DFT results

[HSE06 with independent particles] BaMnPF (P4/nmm), wavelength: 248: HSE06 absorption coefficient at 248 nm = 72.94 per μm, ion-clamped IPA dielectric constant computed on HSE06 bands = 5.91
[HSE06 with independent particles] Ag2HgSnSe2S2 (C2), wavelength: 248: HSE06 absorption coefficient at 248 nm = 52.54 per μm, ion-clamped IPA dielectric constant computed on HSE06 bands = 6.97
[HSE06 with independent particles] Ga2Se5 (I4/m), wavelength: 248: HSE06 absorption coefficient at 248 nm = 75.19 per μm, ion-clamped IPA dielectric constant computed on HSE06 bands = 8.96